Simulation summary

Calculations on ReTl2Cl2Br4 (C2/m) with DFT-r2SCAN (remark: not the ground state) yield an atomic volume of 29.9 Å^3/atom.
Calculations on CuLiBa2As2 (Amm2) with DFT-PBEsol yield an atomic volume of 29.6 Å^3/atom.